Simulation summary

- B2 PdAl (Pm-3m): optB86b-vdW enthalpy of formation -0.9 eV atom⁻¹ [experiment: PdAl (phase not stated): formation enthalpy = -180 kJ/mol]
- K2FeGe3Se8 (P21): r²SCAN (remark: in its own antiferromagnetic order) net spin moment 0.0 μ_B/atom